According to HSEsol, the (001) surface plane of titania (TiO2) (space group Pnma) (4.5 Å slab) has a calculated energy gap of 3.64 eV. When bulk TiO2 (anatase, I41/amd) is measured, the band gap is 3.2 eV. According to DFT-LDA, HfSr2Te4 (space group Pbam) has a calculated energy gap of 0.29 eV. According to HSE, the (010) surface plane of zinc(II) oxide (ZnO) (space group Pbca) (9.6 Å slab) has a calculated energy gap of 2.90 eV. As measured, bulk ZnO (hexagonal) has a band gap of 3.2 eV (300 K, direct). According to GW (G₀W₀@r2SCAN), PbCdRb2 (space group Cmcm) has a calculated energy gap of 0.53 eV. According to DFT-LDA, a (001) film of InSe (about 9 Å thick, with Pb for the outermost In) has a calculated energy gap of 0.00 eV. At the r²SCAN level, the Co2ZrY(110) surface (space group P4/mmm) (6.8 Å slab) shows a calculated energy gap of 0.00 eV. At the r2SCAN+SOC level, the PdBaP(11-20) surface (space group P6_3/mmc) (10.4 Å slab) shows a calculated energy gap of 0.00 eV. At the r²SCAN level, the (100) surface of CoAgAl2 (space group I-4m2) (7.3 Å film) shows a calculated energy gap of 0.00 eV. According to r²SCAN, the (001) surface of HfZr2Cr2N5 (space group C2/m) (9.8 Å film) has a calculated energy gap of 0.00 eV. At the r2SCAN+SOC level, the Cu8Ge(100) surface (space group I4/mmm) (11.4 Å slab) shows a calculated energy gap of 0.00 eV. According to HSE, the WV8(100) surface (space group I4/mmm) (8.9 Å slab) has a calculated energy gap of 0.00 eV. At the TPSS level, Cr4BC (space group I422) shows a calculated energy gap of 0.00 eV. At the r2SCAN+SOC level, the (110) surface of CaYAuGe (space group F-43m) (7.5 Å film) shows a calculated energy gap of 0.00 eV. According to r²SCAN, the Pt4CoFe5(110) surface (space group Pmmm) (6.5 Å slab) has a calculated energy gap of 0.00 eV. At the r2SCAN+rVV10 level, Al3AsSb2 (space group I-4m2) shows a calculated energy gap of 1.30 eV. At the HSE level, AuKSe2 (space group P4/mbm) shows a calculated energy gap of 1.77 eV. According to GGA-PBEsol, Pt4Pd4Zn (space group I4/mmm) has a calculated energy gap of 0.00 eV. According to HSE, InCu2S3 (space group Cm) has a calculated energy gap of 0.00 eV. At the M06-SX level, HgBa2AsP (space group Cmc2_1) shows a calculated energy gap of 0.75 eV. At the HISS level, calcium dioxide (CaO2) (space group Immm) shows a calculated energy gap of 5.44 eV. According to HSE, the SnAu2Sr3(110) surface (space group P4/mmm) (8.0 Å slab) has a calculated energy gap of 0.00 eV. According to HSE, the (110) surface of Ti4WRu3 (space group P4/mmm) (8.6 Å film) has a calculated energy gap of 0.00 eV. At the r²SCAN level, a thin film exposing the (11-20) face of ZnAg2La (thickness t ≈ 11 Å (ordered-cell indices)) shows a calculated energy gap of 0.00 eV. At the WC level, the γ-zirconium monohydride(101) surface (8.1 Å slab) shows a calculated energy gap of 0.00 eV.